Formula	Symmetry	System	Method	Result
YSc$_3$In$_2$N$_6$	Amm2	biaxial ε$_∥$ = -1.2%, (001) plane	DFT (r2SCAN)	a-axis lattice constant 4.589 Å; length of lattice vector b 4.589 Å; unit-cell parameter c 14.00 Å; calculated density 6.052 g/cm3; mean distance to the closest neighbouring atom 2.258 Å; distance from indium to the closest atom in its first coordination shell 2.295 Å
EuAgTeF	P4/nmm	-	DFT (PBEsol)	enthalpy of formation -1.89 eV/atom
Ag$_2$SbGaSe$_4$	Ama2	-	DFT (r2SCAN)	calculated density 5.390 g/cm3; mean distance to the closest neighbouring atom 2.498 Å; a-axis lattice constant 8.967 Å; length of lattice vector b 8.420 Å; unit-cell parameter c 11.80 Å
KBiSTe	Cm	-	DFT (r2SCAN)	energy difference ΔE with respect to the R3m arrangement having 33% dissimilar-atom pairs 77.89 meV/atom